Simulation summary

DFT (r2SCAN) run on BaAuGa2 (R-3m), (11-20) surface, 8.8 Å film finished: electronic density of states near the Fermi level (within about 0.2 eV) = 0.459 states/eV per atom
r2SCAN+SOC run on La2Rh2Au (Cmmm), (110) surface, 11.4 Å film finished: electronic density of states near the Fermi level (within about 0.2 eV) = 0.546 states/eV per atom
vdW-DF3-opt2 run on BaMg2Ge2, (100) film, about 9 Å thick, with Cd for the outermost Mg finished: electronic density of states near the Fermi level (within about 0.2 eV) = 0.398 states/eV per atom
r2SCAN+SOC run on AgPt₈ (P3̄1m, No. 162), (0001) facet, 13.6 Å film (remark: doubtful) finished: electronic density of states near the Fermi level (within about 0.2 eV) = 1.404 states/eV per atom
DFT (PBEsol) run on Ca2MgNi2 (Immm), (100) surface, 8.3 Å film finished: electronic density of states near the Fermi level (within about 0.2 eV) = 0.617 states/eV per atom
HISS run on Co₄Hf₅Zn (P4/mmm, No. 123), (110) facet, 6.7 Å film finished: electronic density of states near the Fermi level (within about 0.2 eV) = 0.346 states/eV per atom, DOS spin polarization near EF = 20.19 %, maximum local spin moment = 1.748 Bohr magnetons
HSE12 run on Heusler NiRh₂Sn, (110) facet, 8.6 Å film finished: electronic density of states near the Fermi level (within about 0.2 eV) = 0.253 states/eV per atom, DOS spin polarization near EF = 10.70 %, maximum local spin moment = 1.468 Bohr magnetons
HSE12s run on S₂Sc₃Se (Immm, No. 71) finished: electronic density of states near the Fermi level (within about 0.2 eV) = 0.445 states/eV per atom
DFT (r2SCAN) run on Al₂MoW (P4mm, No. 99), (110) facet, 4.6 Å film finished: electronic density of states near the Fermi level (within about 0.2 eV) = 0.338 states/eV per atom
DFT (PBEsol) run on AlMgRh₂ (P4/mmm, No. 123), (110) facet, 8.5 Å film finished: electronic density of states near the Fermi level (within about 0.2 eV) = 0.554 states/eV per atom
DFT (PBEsol) run on Co₃RhRu₃ (R3m, No. 160) finished: electronic density of states near the Fermi level (within about 0.2 eV) = 1.251 states/eV per atom, DOS spin polarization near EF = -18.33 %, maximum local spin moment = 1.531 Bohr magnetons
HSE03 run on TaNb2W3 (P4/mmm), (101) surface, 12.2 Å film finished: electronic density of states near the Fermi level (within about 0.2 eV) = 0.779 states/eV per atom
hybrid DFT (HSE06) run on Al₄Ir₃Rh (I4/mmm, No. 139), (100) facet, 6.3 Å film finished: electronic density of states near the Fermi level (within about 0.2 eV) = 0.368 states/eV per atom
DFT-LDA run on NiPd₄, (001)-oriented slab, about 9 Å thick ({100} on the underlying cubic axes), with Au for the outermost Pd finished: electronic density of states near the Fermi level (within about 0.2 eV) = 1.057 states/eV per atom, DOS spin polarization near EF = -58.54 %, maximum local spin moment = 0.758 Bohr magnetons
DFT (r2SCAN) run on Pd3Ni4 (R3m), (11-20) surface, 3.9 Å film finished: electronic density of states near the Fermi level (within about 0.2 eV) = 0.879 states/eV per atom, DOS spin polarization near EF = -58.06 %, maximum local spin moment = 1.145 Bohr magnetons
DFT (PBEsol) run on LaPdSn₂ (Cmcm, No. 63), (100) facet, 6.7 Å film finished: electronic density of states near the Fermi level (within about 0.2 eV) = 0.901 states/eV per atom